According to PBEsol, a neutral Gd-site vacancy (20-fold site) in GdCo₄B (space group P6/mmm, hexagonal) (supercell size: 36 atoms) (remark: doubtful: a reported test of magnetic order or of stability may not show what is said of it) has a total spin magnetic moment of the cell of 56.78 μB.
According to r²SCAN+D3(BJ), a neutral Pd vacancy in Rb2PdSSe (space group Imm2) (35-atom cell) (remark: doubtful: the run may have ended in a false, metastable or unconverged electronic or spin state) has a total spin magnetic moment of the cell of 2 μB.
According to BEEF-vdW, B substituting for Si in modified spinel zinc silicate (sublattice concentration 1/4) (remark: doubtful: the moment doesn't fit the electron count, so bands are partly filled on this k-mesh) has a total spin magnetic moment of the cell of 0.533 μB and a maximum spin magnetic moment on a single atom of 0.142 μB.
According to r2SCAN, a neutral Mn-on-Zr antisite in MnV2ZrO6 (space group R3) (40-atom cell) has a total spin magnetic moment of the cell of 1 μB and a maximum spin magnetic moment on a single atom of 4.288 μB.
At the r²SCAN+D3(BJ) level, a neutral Nb interstitial in Cu₃NbS₂Te₂ (space group Cmm2, orthorhombic) (supercell size: 32 atoms) shows a total spin magnetic moment of the cell of 1 μB and a maximum spin magnetic moment on a single atom of 0.451 μB.
At the TM level, neutral Ga on the P site in Ga₄Al₂PAs₅ (space group R3, rhombohedral) (supercell size: 48 atoms) (remark: doubtful: the moment doesn't fit the electron count, so bands are partly filled on this k-mesh) shows a total spin magnetic moment of the cell of 0.750 μB and a maximum spin magnetic moment on a single atom of 0.103 μB.
According to MS2, a neutral Na vacancy in Na3Ca3AlSb4 (space group P63mc) (44-atom cell) (remark: doubtful) has a total spin magnetic moment of the cell of 0.500 μB and a maximum spin magnetic moment on a single atom of 0.020 μB.
According to vdW-DF2, I substituting for Te (3-fold site) in RuFeTe₄ (space group P2/m, monoclinic) (sublattice concentration 1/16) has a total spin magnetic moment of the cell of 0.998 μB and a maximum spin magnetic moment on a single atom of 0.363 μB.
At the r2SCAN level, In substituting for Cd in TlCdZrF7 (space group Cmcm) (1 in 4) shows a total spin magnetic moment of the cell of 1 μB and a maximum spin magnetic moment on a single atom of 0.311 μB.
At the BLYP level, Sb substituting for Se (next to 2 Bi, 1 La and 3 Li) in Li₂LaBiSe₄ (space group P2/m, monoclinic) (sublattice concentration 1/16) (remark: doubtful) shows a total spin magnetic moment of the cell of 0.005 μB and a maximum spin magnetic moment on a single atom of 0.001 μB.
According to r²SCAN+rVV10, S substituting for Cl in Sb₄O₅Cl₂ (space group P2₁/c, monoclinic) (sublattice concentration 1/8) has a total spin magnetic moment of the cell of 1 μB and a maximum spin magnetic moment on a single atom of 0.386 μB.
According to PBEsol, a neutral H-site vacancy (6-fold site) in Cs₃CdH₅ (space group I4/mcm, tetragonal) (supercell size: 36 atoms) has a total spin magnetic moment of the cell of 1 μB and a maximum spin magnetic moment on a single atom of 0.025 μB.
According to LDA, a neutral H vacancy (6-fold site) in Rb5H3Cl2 (space group C2/m) (30-atom cell) has a total spin magnetic moment of the cell of 1 μB and a maximum spin magnetic moment on a single atom of 0.195 μB.
According to r2SCAN, Sn substituting for Nb in NbVO₅ (space group C2/m, monoclinic) (sublattice concentration 1/6) has a total spin magnetic moment of the cell of 1 μB and a maximum spin magnetic moment on a single atom of 0.588 μB.
At the r2SCAN level, Ni substituting for Cu in LiCuIn₂S₄ (space group I4̄, tetragonal) (sublattice concentration 1/4) shows a total spin magnetic moment of the cell of 1 μB and a maximum spin magnetic moment on a single atom of 0.907 μB.
At the DD-r²SCANH level, Fe substituting for In (site 2 of 3) in In₃P₂As (space group P4̄m2, tetragonal) (sublattice concentration 1/24) (remark: doubtful: the run may have ended in a false, metastable or unconverged electronic or spin state) shows a total spin magnetic moment of the cell of 3 μB and a maximum spin magnetic moment on a single atom of 3.145 μB.
According to r2SCAN, Cu substituting for Mg in MgZn₂Se₃ (space group I4̄m2, tetragonal) (dopant: Cu, 20%) has a total spin magnetic moment of the cell of 1 μB and a maximum spin magnetic moment on a single atom of 0.321 μB.
At the SOGGA11 level, Co substituting for Ga in chalcopyrite silver gallium telluride (sublattice concentration 1/8) shows a total spin magnetic moment of the cell of 1.999 μB and a maximum spin magnetic moment on a single atom of 1.505 μB.
At the r2SCAN level, Bi substituting for Se (next to 4 Cd) in Cd₃ZnS₂Se₂ (space group P3m1, trigonal) (sublattice concentration 1/8) (remark: doubtful: the moment doesn't fit the electron count, so bands are partly filled on this k-mesh) shows a total spin magnetic moment of the cell of 0.780 μB and a maximum spin magnetic moment on a single atom of 0.251 μB.
At the mBEEF level, Pb substituting for Nb in wolframite-type indium niobate (sublattice concentration 1/4) shows a total spin magnetic moment of the cell of 1 μB and a maximum spin magnetic moment on a single atom of 0.120 μB.
At the PBEsol level, In substituting for Hf in HfSnO4 (space group I-4m2) (1 in 5) shows a total spin magnetic moment of the cell of 1 μB and a maximum spin magnetic moment on a single atom of 0.121 μB.
At the r2SCAN level, Na substituting for Sr in CsSrCO₃F (space group Amm2, orthorhombic) (sublattice concentration 1/4) shows a total spin magnetic moment of the cell of 0.999 μB and a maximum spin magnetic moment on a single atom of 0.104 μB.
At the LDA level, Bi substituting for Sn (site 1 of 4) in SnSiGe₂ (space group P3m1, trigonal) (sublattice concentration 1/12) (remark: doubtful) shows a total spin magnetic moment of the cell of 0.000 μB and a maximum spin magnetic moment on a single atom of 0.000 μB.
At the r²SCAN+D3(BJ) level, neutral Cd on the Sn site in ilmenite-type cadmium metastannate (supercell size: 40 atoms) shows a total spin magnetic moment of the cell of 2 μB and a maximum spin magnetic moment on a single atom of 0.264 μB.
According to optPBE-vdW, Ba substituting for Cs in CsGdS₂ (space group R3̄m, rhombohedral) (sublattice concentration 1/7) (remark: doubtful) has a total spin magnetic moment of the cell of 48.46 μB and a maximum spin magnetic moment on a single atom of 6.719 μB.
According to r²SCAN+rVV10, Mn substituting for W in 2H-tungsten telluride (sublattice concentration 1/8) has a total spin magnetic moment of the cell of 1 μB and a maximum spin magnetic moment on a single atom of 3.451 μB.
According to r2SCAN, Cu substituting for Pd in a sheet of PdSnSe₄ (sublattice concentration 1/6) has a total spin magnetic moment of the cell of 0.995 μB and a maximum spin magnetic moment on a single atom of 0.194 μB.
At the r2SCAN level, Sn substituting for I (site 3 of 4) in BaPdI₄O₁₂ (space group P1, triclinic) (dopant: Sn, 8.33%) shows a total spin magnetic moment of the cell of 1 μB and a maximum spin magnetic moment on a single atom of 0.393 μB.
At the TM level, neutral Cr on the Fe site in CrRuFeGe (space group R3m, rhombohedral) (supercell size: 32 atoms) (remark: doubtful: the moment doesn't fit the electron count, so bands are partly filled on this k-mesh) shows a total spin magnetic moment of the cell of 1.777 μB and a maximum spin magnetic moment on a single atom of 1.991 μB.
According to vdW-DF, Se substituting for Br (site 2 of 2) in Ca4PAsBr2 (space group P2/m) (1 in 8) (remark: doubtful) has a total spin magnetic moment of the cell of 0.000 μB and a maximum spin magnetic moment on a single atom of 0.000 μB.
At the BEEF-vdW level, Cl substituting for F (site 1 of 3) in NiBF₅ (space group C2/c, monoclinic) (sublattice concentration 1/20) (remark: not the ground state) shows a total spin magnetic moment of the cell of 8 μB and a maximum spin magnetic moment on a single atom of 1.751 μB.
According to r2SCAN, Ce substituting for Ba in cubic barium tin oxide (sublattice concentration 1/8) (remark: doubtful) has a total spin magnetic moment of the cell of 1.452 μB and a maximum spin magnetic moment on a single atom of 1.057 μB.